Computed values

Crystal	System	Method	Remark	Result
SiH$_{3}$Cl on a clean silicon (100) surface, p(2×2) reconstruction with asymmetric (buckled) dimers	coverage 0.85 per nm², intact	rev-vdW-DF2//r2SCAN+rVV10	the same calculation in r2SCAN+rVV10 missed its lab check; at best metastable, as a reacted form is lower in r2SCAN+rVV10	adsorption energy (negative if bound) -0.47 eV
TiCl4 adsorbed on hydroxylated MgO(111), with 13.1 bridging OH per nm²	coverage 1.09 per nm², intact	HSE06-D3//r2SCAN+rVV10	not checked against measurements; a bond of the surface opens	adsorption energy (negative if bound) -2.38 eV
atomic H adsorbed on chlorinated monoclinic HfO2(-111), with 2.3 terminal Cl and 6.9 bridging Cl per nm²	coverage 0.76 per nm²	r2SCAN+rVV10	not checked against measurements	adsorption energy (negative if bound) -0.85 eV; adsorption energy relative to ½ H$_{2}$ 1.48 eV
pyridine adsorbed on α-cristobalite SiO2(101) with 4.9 F per nm²	coverage 0.61 per nm², intact	HSE06-D3//r2SCAN+rVV10	not checked against measurements	adsorption energy (negative if bound) -0.58 eV
CH$_{3}$CH$_{2}$CH$_{3}$ on Mo(111)	-	RPBE//rev-vdW-DF2	the same calculation in rev-vdW-DF2 missed its lab check	adsorption energy E$_{ads}$ (negative = bound) 0.16 eV; formation energy w.r.t. CH$_{4}$(g) + H$_{2}$(g) 1.76 eV
RhCl(PF3)2 adsorbed on Si-terminated MnP-type RhSi(011) (axes b < a < c)	-	RPBE//rev-vdW-DF2	the same calculation in rev-vdW-DF2 missed its lab check	adsorption energy E$_{ads}$ (negative = bound) -2.48 eV; ΔE$_{form}$, energy zero set by solid Rh and HCl, HF, PH$_{3}$ and H$_{2}$ gases -4.60 eV
NH3 adsorbed on Ru(0001) precovered with 1.3 (Cp) per nm²	1.59 nm² cell	RPBE//rev-vdW-DF2	the same calculation in rev-vdW-DF2 missed its lab check on clean surfaces	adsorption energy E$_{ads}$ (negative = bound) -0.47 eV
hexafluoroacetylacetone (enol) adsorbed on Si0.5Ge0.5(100), with OH on each dimer's Si and H on its Ge, on alternate sides of the row	coverage 0.82 per nm², intact	ωB97M-V//r2SCAN+rVV10	not checked against measurements; one random arrangement of the alloy; at best metastable, as a reacted form is lower in r2SCAN+rVV10	adsorption energy (negative if bound) -0.64 eV